{"formula": "orthorhombic PbMg₃Ag₄Pt₄", "sg": "Pmm2", "xc": "DFT (LDA)", "mean distance from Mg to its 16 nearest neighbours [Å]": 3.142}